{"formula": "AuCu3-type Ga3Lu", "case": "single-crystalline, specularity parameter p = 0, average over crystal orientations", "xc": "PBEsol + a Boltzmann size-effect model", "remark": "not checked against measurements; its bulk resistivity comes from a calculation that missed its lab check", "295 K resistivity of a square nanowire, 5 nm × 5 nm cross-section [uOhm cm]": 29.7, "295 K resistivity of a square nanowire, 10 nm × 10 nm cross-section [uOhm cm]": 20.5, "295 K resistivity of a square nanowire, 20 nm × 20 nm cross-section [uOhm cm]": 15.9, "295 K resistivity of a square nanowire, 50 nm × 50 nm cross-section [uOhm cm]": 13.2}
{"formula": "AlBW MAB phase", "case": "monocrystalline with (100) top facet, current flow in the plane of that facet and normal to [001], zero surface specularity", "xc": "r2SCAN + a Boltzmann size-effect model", "remark": "not checked against measurements; its bulk resistivity comes from a calculation that missed its lab check", "295 K resistivity of a square nanowire, 5 nm × 5 nm cross-section [uOhm cm]": 198, "295 K resistivity of a square nanowire, 10 nm × 10 nm cross-section [uOhm cm]": 127, "295 K resistivity of a square nanowire, 20 nm × 20 nm cross-section [uOhm cm]": 90.7}
{"formula": "BTa", "sg": "Cmcm", "case": "(001) single crystal, transport along [100], fully diffuse surface scattering (p = 0)", "xc": "r2SCAN + a Boltzmann size-effect model", "remark": "not checked against measurements; its bulk resistivity comes from a calculation that missed its lab check", "295 K resistivity of a square nanowire, 5 nm × 5 nm cross-section [uOhm cm]": 59.9, "295 K resistivity of a square nanowire, 10 nm × 10 nm cross-section [uOhm cm]": 35.6, "295 K resistivity of a square nanowire, 20 nm × 20 nm cross-section [uOhm cm]": 23.3}
{"formula": "hexagonal Laves phase LuOs2", "case": "single-crystalline, specularity parameter p = 0, average over crystal orientations", "xc": "r2SCAN + a Boltzmann size-effect model", "remark": "not checked against measurements; its bulk resistivity comes from a calculation that missed its lab check; the mean free path is too short for Boltzmann transport to be reliable", "295 K resistivity of a square nanowire, 5 nm × 5 nm cross-section [uOhm cm]": 120, "295 K resistivity of a square nanowire, 10 nm × 10 nm cross-section [uOhm cm]": 106, "295 K resistivity of a square nanowire, 20 nm × 20 nm cross-section [uOhm cm]": 99.8, "295 K resistivity of a square nanowire, 50 nm × 50 nm cross-section [uOhm cm]": 96.1}
{"formula": "PPd5Zn", "sg": "P4/mmm", "case": "monocrystalline with (101) top facet, current flow in the plane of that facet and normal to [010], zero surface specularity", "xc": "r2SCAN + a Boltzmann size-effect model", "remark": "not checked against measurements; its bulk resistivity comes from a calculation that missed its lab check", "295 K resistivity of a square nanowire, 5 nm × 5 nm cross-section [uOhm cm]": 36.3, "295 K resistivity of a square nanowire, 10 nm × 10 nm cross-section [uOhm cm]": 23.8, "295 K resistivity of a square nanowire, 20 nm × 20 nm cross-section [uOhm cm]": 17.3}
{"formula": "PdBi", "sg": "P63/mmc", "case": "(10-11) top surface, current in that plane and perpendicular to [-12-10], single crystal with fully diffuse surfaces", "xc": "r2SCAN + a Boltzmann size-effect model", "remark": "not checked against measurements; its bulk resistivity comes from a calculation that missed its lab check", "295 K resistivity of a square nanowire, 5 nm × 5 nm cross-section [uOhm cm]": 36.7, "295 K resistivity of a square nanowire, 10 nm × 10 nm cross-section [uOhm cm]": 23.9, "295 K resistivity of a square nanowire, 20 nm × 20 nm cross-section [uOhm cm]": 17.6}
{"formula": "D022 TaNi3", "sg": "I4/mmm", "case": "(101) top surface, current along [010], single crystal with fully diffuse surfaces", "xc": "r2SCAN + a Boltzmann size-effect model", "remark": "not checked against measurements; its bulk resistivity comes from a calculation that missed its lab check", "295 K resistivity of a square nanowire, 5 nm × 5 nm cross-section [uOhm cm]": 24.8, "295 K resistivity of a square nanowire, 10 nm × 10 nm cross-section [uOhm cm]": 17.4, "295 K resistivity of a square nanowire, 20 nm × 20 nm cross-section [uOhm cm]": 13.2}
{"formula": "Au2Be", "sg": "I4/mmm", "case": "single-crystalline, specularity parameter p = 0, average over crystal orientations", "xc": "r2SCAN + a Boltzmann size-effect model", "remark": "not checked against measurements; its bulk resistivity comes from a calculation that missed its lab check", "295 K resistivity of a square nanowire, 5 nm × 5 nm cross-section [uOhm cm]": 25.1, "295 K resistivity of a square nanowire, 10 nm × 10 nm cross-section [uOhm cm]": 16.5, "295 K resistivity of a square nanowire, 20 nm × 20 nm cross-section [uOhm cm]": 12.2, "295 K resistivity of a square nanowire, 50 nm × 50 nm cross-section [uOhm cm]": 9.68}
{"formula": "Mg2Ni3P", "sg": "R-3m", "case": "averaged over orientations, single crystal with fully diffuse surfaces", "xc": "PBEsol + a Boltzmann size-effect model", "remark": "not checked against measurements; its bulk resistivity comes from a calculation that missed its lab check", "295 K resistivity of a square nanowire, 5 nm × 5 nm cross-section [uOhm cm]": 46.6, "295 K resistivity of a square nanowire, 10 nm × 10 nm cross-section [uOhm cm]": 32.6, "295 K resistivity of a square nanowire, 20 nm × 20 nm cross-section [uOhm cm]": 25.6, "295 K resistivity of a square nanowire, 50 nm × 50 nm cross-section [uOhm cm]": 21.6}
{"formula": "alpha′-Ag3In", "sg": "Pm-3m", "case": "(110) top surface, current along [001], single crystal with fully diffuse surfaces", "xc": "r2SCAN + a Boltzmann size-effect model", "remark": "not checked against measurements; its bulk resistivity comes from a calculation that missed its lab check", "295 K resistivity of a square nanowire, 5 nm × 5 nm cross-section [uOhm cm]": 22.9, "295 K resistivity of a square nanowire, 10 nm × 10 nm cross-section [uOhm cm]": 14.2, "295 K resistivity of a square nanowire, 20 nm × 20 nm cross-section [uOhm cm]": 9.83}
{"formula": "Al3Ni5", "sg": "Cmmm", "case": "orientation-averaged, single crystal, totally diffuse boundaries (p = 0), setting with a < b", "xc": "PBEsol + a Boltzmann size-effect model", "remark": "not checked against measurements; its bulk resistivity comes from a calculation that missed its lab check", "295 K resistivity of a square nanowire, 5 nm × 5 nm cross-section [uOhm cm]": 40.0, "295 K resistivity of a square nanowire, 10 nm × 10 nm cross-section [uOhm cm]": 26.6, "295 K resistivity of a square nanowire, 20 nm × 20 nm cross-section [uOhm cm]": 19.9, "295 K resistivity of a square nanowire, 50 nm × 50 nm cross-section [uOhm cm]": 15.9}
{"formula": "CaNi2Ge2", "sg": "I4/mmm", "case": "(100) top surface, current in that plane and perpendicular to [010], single crystal with fully diffuse surfaces", "xc": "r2SCAN + a Boltzmann size-effect model", "remark": "not checked against measurements; its bulk resistivity comes from a calculation that missed its lab check", "295 K resistivity of a square nanowire, 5 nm × 5 nm cross-section [uOhm cm]": 31.0, "295 K resistivity of a square nanowire, 10 nm × 10 nm cross-section [uOhm cm]": 23.9, "295 K resistivity of a square nanowire, 20 nm × 20 nm cross-section [uOhm cm]": 20.0}